1. Pb4SSe2Te (P2/m), +0.8% biaxial strain in the (001) plane: GFN1-xTB (tight binding) (remark: without LO-TO splitting) highest Γ-point phonon frequency 223 cm^-1
2. LiVTe2 (P6_3/mmc, No. 194), (0001) in-plane biaxial strain of +1%: r2SCAN meta-GGA average volume per atom 22.0 Å3/atom
3. monoclinic indium(II) selenide, +1.12% [010]/[100] shear strain: PBEsol on HSE06 bands+SOC electron mobility averaged over all directions at 300 K 182.7 cm²/(V s), isotropically averaged hole mobility (T = 300 K) 141.1 cm²/(V s) [experimental value: unstrained InSe (hexagonal): electron mobility = 900 cm²/(V s); unstrained InSe (phase not stated): hole mobility = 5 cm²/(V s)]
4. Ta2W3Ti2 (R-3m, No. 166): optB88-vdW density of electronic states g(E) within roughly 0.2 eV on either side of the Fermi level 1.223 states/eV per atom